Compound & Space group & Theory & G-modulus [GPa] & Elastic modulus [GPa] \\
\hline
UMn & I213 & r²SCAN & 39 & 97 \\
Mn2TeO6 & P42/mnm & r²SCAN & 77 & 203 \\
AgGaSeS & Cc, monoclinic & r²SCAN+rVV10 & 17 & 46 \\
In$_7$AlAs$_8$ & F$\bar{4}$3m, cubic & r²SCAN & 30 & 78 \\
ScNbGaC & P6$_3$mc, hexagonal & r²SCAN & 102 & 246 \\
K3Cu3As2 & R-3m & r²SCAN & 13 & 34 \\
RbDy$_2$Cl$_7$ & Pnma, orthorhombic & r²SCAN+rVV10 & 9 & 24 \\
Pd$_2$SeS & P4$_2$, tetragonal & r²SCAN+rVV10 & 28 & 78 \\
cubic NdCu4Hg & F-43m & PBEsol & 44 & 117 \\
rock-salt ScS & Fm-3m & r²SCAN & 59 & 149 \\
Ba$_4$Ta$_{25}$O$_{40}$ & P2/m, monoclinic & r²SCAN & 97 & 249 \\
niobium(III) oxide (Nb$_2$O$_3$) & C2/c, monoclinic & r²SCAN & 114 & 294 \\
Sr$_2$CuGa$_3$ & Fmmm, orthorhombic & r²SCAN & 27 & 68 \\
Ca$_4$Mg$_3$In & R$\bar{3}$m, rhombohedral & r²SCAN & 17 & 42 \\
Th$_2$CI$_3$ & C2/m, monoclinic & r²SCAN & 9 & 24 \\
CdZnGe2As4 & I-4 & r²SCAN & 37 & 93 \\